First-principles data

ZnB28N28 (P321) by HSE06 hybrid DFT -> calculated smallest direct gap 4.59 eV
RbCd4As3 (P4/mmm) by r2SCAN+rVV10 -> calculated smallest direct gap 0.40 eV